Simulation summary

non-crystalline In-Ga oxide of metal composition In:Ga = 1:1, In atom (bonded to 6 O; 2.91 Å from the defect) at an O vacancy holding two H (charge +2; as one H on metal and a hydroxyl; the missing O was bonded to 1 In and 2 Ga; nearest metals Ga at 1.8 Å, Ga at 1.9 Å, In at 2.4 Å, Ga at 3.4 Å and In at 3.8 Å) | r2SCAN (remark: not checked against measurements; a learned potential made the glass; without the cell's charged background, about 0.2 eV higher per unit of positive charge; with the core hole its sign may differ) | In 1s binding energy shift in the initial-state approximation, relative to the In mean in the pristine film: 0.17 eV | defect-induced initial-state shift in the In 1s binding energy of the same atom: 0.13 eV
Ga-doped wurtzite Al0.75Sc0.25N with Ga on 8.33% of cation sites, (0001) layer biaxially strained by 0%, one Al32Sc12Ga4N48 quasirandom cell, no configurational averaging | PBEsol (remark: the same calculation in r2SCAN+rVV10 missed its lab check) | squared thickness-mode coupling factor k_t²: 15.7 %
gaseous RhBr4⁺, singlet, cation of: rhodium tetrabromide | ωB97X-D3(BJ) | Hirshfeld charge on Rh: 0.47 e | Hirshfeld partial charge on each bromine atom: 0.13 e
an antiparallel bilayer of ZrS2 on H-MoTe2 in AbA CbA stacking, sites lettered from the bottom, anions in capitals, strained to a common lattice | rev-vdW-DF2 with spin-orbit coupling (remark: not checked against measurements; rough, as the gap is nearly or fully closed) | VB edge position at K relative to E_vac on the upper side: -5.545 eV | contribution of layer 1 from the bottom to the valence band maximum: 99 % | contribution of layer 2 from the bottom to the valence band maximum: 1 % | M-valley conduction band edge E_c relative to the vacuum level on the upper side: -5.613 eV | share of the CBM partial charge density in layer 1 from the bottom: 6 % | share of the CBM partial charge density in layer 2 from the bottom: 94 %
Be-doped wurtzite ZnO with Be on 8.33% of cation sites, (0001) layer biaxially strained by -1%, one Zn44Be4O48 quasirandom cell, no configurational averaging | r2SCAN (remark: not checked against measurements) | static dielectric constant in the c-plane, strain-clamped: 8.53 | ε_33^S (static): 9.37
bare Ir(111) surface, C atom (bonded to 3 H, and to Ir of the surface) of intact adsorbed CH3, surface concentration Γ = 0.98 nm⁻² | r²SCAN ΔSCF on r²SCAN+rVV10 geometries | C 1s BE (vs. E_F, one-point calibration to experiment): 282.53 eV
amorphous InGaZnO4 (cooled at 270 K/ps), Ga atom (bonded to 5 O; 3.43 Å from the defect) at interstitial H (charge -1; as H on metal; nearest metals Ga at 1.7 Å, In at 2.3 Å, Ga at 2.5 Å, Ga at 2.6 Å and Zn at 3.1 Å) | r2SCAN (remark: such values missed their lab check; a learned potential made the glass; usually not the lowest form at this charge) | ⁷¹Ga quadrupole coupling constant (C_Q): 22.6 MHz | asymmetry η_Q of the quadrupole coupling tensor: 0.80
2×1-reconstructed Si(100) with both atoms of each dimer terminated by one H apiece, reaction [C4H9O3P]H* + Hf(NMe2)4 → [C4H9O3P]Hf(NMe2)3* + HNMe2 (Hf(NMe2)4 = tetrakis(dimethylamido)hafnium) at a full inhibitor layer of butylphosphonic acid (bound by BuPO3H2 + H* → PC4H10O3* + H2; 5.1 per nm²), supercell area of 1.18 nm² | HSE06-D3(BJ)//r²SCAN+rVV10 (remark: not checked against measurements; from a constrained structure, not a true saddle) | transition-state energy relative to the separated reactants: 3.89 eV | barrier height measured from the adsorbed state: 4.55 eV
dipolar dissociation (DD) channel e⁻ + Zr(NH2)4 → [NH2]⁻ + [Zr(NH2)3]⁺ + e⁻ (gas phase) | r²SCAN-D4//ωB97X-D3(BJ) (remark: not checked against measurements) | minimum energy thermochemically required for the reaction at 0 K: 9.23 eV
the reaction Ru(CO)5* → Ru(CO)4* + CO* on Ru(0001) | harmonic transition-state theory on optB88-vdW//rev-vdW-DF2 (remark: the same calculation in rev-vdW-DF2 missed its lab check on barriers; it probably has a faster way to split; a reactant or product has no intact minimum) | log10 k_b (s⁻¹ per site, unit coverages) at 300 °C: 10.6
initially bare surface of amorphous HfO2 with sulfur replacing 10.0 oxygen atoms per square nanometer, cell area 1.20 nm² | HSE06//r²SCAN+rVV10 (remark: a rebuilt layer, which a real surface needn't reach; one patch of a glass that a learned potential made; the slab may be too thin) | E_vac(modified) − E_vac(unmodified), each relative to the potential deep in the slab: 1.54 eV
ZnO (wurtzite), (0001)-oriented film, ε = -3% (biaxial), monodomain | PBEsol (remark: not checked against measurements) | piezoelectric coefficient e33: 0.94 C m⁻² | piezoelectric coefficient e31: -0.87 C m⁻² | piezoelectric coefficient e15: -0.62 C m⁻² | e31,f piezoelectric coefficient of a substrate-clamped film: -1.29 C m⁻²
gaseous GeMe2(SiH3)⁺, singlet, cation of: dimethyl(silyl)germanium | ωB97X-D3(BJ) | Hirshfeld charge on Ge: 0.60 e | Hirshfeld charge q(CH3) of each methyl ligand: 0.08 e | Hirshfeld (stockholder) charge q on the silyl ligand: 0.24 e
Pt5/Cu(111), most stable structure located, not reacted with the substrate | r²SCAN+rVV10 (remark: this method missed its lab check; a larger cell may hold a lower, longer shape) | energy per atom to break the cluster up completely into isolated adatoms on the surface: 0.62 eV | adatom detachment energy (one atom, final state an isolated adatom): 1.09 eV | formation energy per metal atom (reference: bulk metal): 0.76 eV | E_bind per atom, free-atom reference (positive = stable): 5.35 eV | energy to split into supported clusters of 3 and 2 atoms: 1.17 eV
β-Si3N4(0001) with 6.0 OH and 6.0 NH per nm², Mo(CO)6 adsorbed, 1.50 nm² cell | optB88-vdW//r²SCAN+rVV10 (remark: not checked against measurements; the slab has a lower form) | molecular E_ads, negative for exothermic adsorption: -0.69 eV
zinc-blende-type GaN alloyed with Mg and Ti at cation fractions of 4.17% and 4.17%, respectively, fully relaxed, single Ga44Mg2Ti2N48 SQS | r²SCAN+rVV10 (remark: not checked against measurements) | total energy difference with respect to the wurtzite phase: 25.0 meV per formula unit
gas-phase electron-impact reaction e + Si(CF3)3 → Si(CF3)2⁺ + CF3 + 2e with rearrangement of the cation | ωB97M-V//ωB97X-D3(BJ) (remark: not checked against measurements) | minimum energy thermochemically required for the reaction at 0 K: 10.12 eV
antipolar o-Hf0.5Zr0.5O2 (Pbca) with 6.25% of cation sites occupied by Ca and 6.25% by W, fully relaxed, single Hf14Zr14Ca2W2O64 SQS | PBEsol (remark: not checked against measurements) | shortest cell edge in the pseudocubic setting: 5.015 Å | intermediate pseudocubic lattice parameter: 5.071 Å | longest pseudocubic lattice constant: 5.230 Å
gaseous GeCl4(NHMe2)⁻, doublet, anion of: tetrachloro(dimethylamine)germanium | ωB97X-D3(BJ) | zero-point vibrational energy: 2.710 eV
orthorhombic PdBaSb2 (Cmcm), r2SCAN-relaxed structure, a < c < b | PBEsol (remark: without dispersion, so weakly bound layers or chains may lie too far apart) | ρ₀λ product along a (constant mean free path approximation): 26.3 ×10⁻¹⁶ Ω m² | b-axis ρ₀λ figure of merit in the constant-mean-free-path approximation: 64.6 ×10⁻¹⁶ Ω m² | resistivity–mean free path product for transport along c, constant-λ approximation: 19.6 ×10⁻¹⁶ Ω m² | ρ·λ (constant-MFP model, with ρ taken as 3/Tr σ): 28.7 ×10⁻¹⁶ Ω m²
hydrogen interstitial close to the amorphous Al2O3/amorphous InGaZn4O7 interface, host a-InGaZn4O7, depth from interface 1: 2.2 Å, bonded neighbors: 1 O at q = +1, 2 Ga at q = -1 | HSE06 (remark: one site in one model; one charge is only metastable; this method missed its lab check) | defect level (+1/-1) above E_V of a-Al2O3: 3.36 eV | (+1/-1) charge transition level below the CBM of amorphous Al2O3: 2.08 eV
monoclinic ZrO2 (P21/c), Ge-on-Zr substitution (GeZr), charge state 0 | r2SCAN | Bader charge of one Zr atom 3.4 Å from the defect center: 2.67 e | Bader charge of one Zr atom 3.5 Å from the defect center: 2.66 e | Bader charge of one O atom 3.6 Å from the defect center: -1.30 e | q_Bader(Zr) averaged over 2 atoms 3.6 Å from the defect center: 2.67 e | Bader charge of one O atom 3.7 Å from the defect center: -1.30 e | Bader charge of one Zr atom 3.7 Å from the defect center: 2.67 e
Si0.5Ge0.5(100)-(2×1), with one H on each dimer atom, etch step (*Ge)2(*SiH)GeH + H2O2(g) → (*Ge)2GeH(OH) + *SiH(OH) (H2O2 breaking the Ge-Si dimer bond), 1.22 nm² cell | HSE06-D3(BJ)//r²SCAN+rVV10 (remark: not checked against measurements; one random arrangement of the alloy) | reaction energy relative to the separated reactants: -4.58 eV
amorphous In-Ga-Zn oxide (In:Ga:Zn = 1:1:4), Zn atom (bonded to 4 O; 3.70 Å from the defect) at an O vacancy (charge 0; the missing O was bonded to 4 Zn; nearest metals Zn at 1.5 Å, Zn at 1.8 Å, Zn at 1.9 Å, Zn at 3.2 Å and Zn at 3.3 Å) | HSE06 on r²SCAN geometries (remark: such values missed their lab check; a learned potential made the glass; the sign means little, as η is near 1) | ⁶⁷Zn C_Q: -14.2 MHz
F on C's site in a stack of monoclinic HfO2(001) between Ti3AlC(001) electrodes, 2.1 Å inside the electrode from interface 1, at a site bonded to 6 Ti, 7.5×10¹³ per cm² | r2SCAN (remark: one site in one model; includes a wider rearrangement of the stack; only its sign was checked against measurements) | ΔΦ_e, positive for increasing effective work function: 0.05 eV
Zn-doped wurtzite BeO with Zn on 41.7% of cation sites, 0 GPa, Be28Zn20O48 quasirandom supercell, single configuration, one polar domain | HSE06 (remark: not checked against measurements) | piezoelectric coefficient e33: 0.85 C m⁻² | piezoelectric coefficient e31: 0.12 C m⁻² | piezoelectric coefficient e15: 0.09 C m⁻² | e31,f piezoelectric coefficient of a substrate-clamped film: -0.15 C m⁻²
pristine W(110), reaction Ru(EtCp)2 → Ru(EtCp)* + EtCp* (Ru(EtCp)2 = bis(ethylcyclopentadienyl)ruthenium) at a full inhibitor layer of bis(dimethylamino)dimethylsilane (bound by SiMe2(NMe2)2 → SiC4H12N* + C2H6N*; 1.3 per nm²), supercell area of 1.48 nm² | optB88-vdW//r²SCAN+rVV10 (remark: not checked against measurements; the inhibitors move aside, over an unknown barrier) | reaction energy to the adsorbed products, relative to the separated reactants: 0.36 eV
Si2H6* ⟶ 2 SiH3* on tetragonal MoSi2(112) with Si termination | harmonic transition-state theory on r²SCAN+rVV10//rev-vdW-DF2 (remark: the same calculation in rev-vdW-DF2 missed its lab check on barriers; DFT didn't follow the whole path) | log10(k_f/s⁻¹) at 200 °C: 6.5 | log10(k_f/s⁻¹) at 300 °C: 7.4 | log10(k_f/s⁻¹) at 400 °C: 8.1 | log10 k_b (s⁻¹ per site, unit coverages) at 300 °C: -5.2 | log10 of the fraction of gas-phase collisions with the surface that lead to reaction at 300 °C: -4.6
isolated neutral Br–Kr atom pair, Φ = V/V_C, with V_C the bare-nucleus Coulomb repulsion, lowest electronic state found | scalar-relativistic r²SCAN (remark: not checked against measurements) | φ(r = 0.3 Å): 0.134 | φ(r = 0.35 Å): 0.106 | φ(r = 0.4 Å): 0.0839 | φ(r = 0.45 Å): 0.0675 | φ(r = 0.5 Å): 0.0555 | φ(r = 0.6 Å): 0.0371
Co interstitial within a freestanding 2H-WS2 monolayer | r²SCAN+rVV10 (remark: the same atoms are lower as another defect; not checked against measurements) | E_f (q = 0) vs. hcp Co: 5.69 eV
HfNBr* on Hf/N-terminated HfN(100) | rev-vdW-DF2 | total net Bader charge summed over the adsorbate atoms: -0.87 e | ΔΦ_ads at an area of 1.03 nm² per adsorbate: 1.02 eV | top harmonic vibrational frequency of the adsorbed species: 724 1/cm
gaseous TaCl3(NMe2), name: trichloro(dimethylamido)tantalum | ωB97M-V without VV10//ωB97X-D3(BJ) (remark: not checked against measurements) | average static electronic dipole polarizability: 18.0 Å3